{"compound": "amorphous SiO2 with 4.1 OH per nm²", "system": "reaction [C2H3O2]* + HfCp(OMe)3 → OMe* + [C2H3O2]Hf(C5H5)(OMe)2 (HfCp(OMe)3 = (cyclopentadienyl)trimethoxohafnium) at a full inhibitor layer of acetic acid (bound by AcOH + OH* → C2H3O2* + H2O; 3.4 per nm²), 1.45 nm² cell, gas at 10 Pa", "method": "transition-state theory on optB88-vdW//r2SCAN+rVV10", "remark": "not checked against measurements; one patch of a glass that a learned potential made; the slab has a lower form; with estimated vibrations", "log10 of the net rate per site in s⁻¹, ignoring competing reactions (150 °C)": -3.7, "log10 of the net rate per site in s⁻¹, ignoring competing reactions (250 °C)": -4.0, "log10 of the net rate per site in s⁻¹, ignoring competing reactions (350 °C)": -4.2}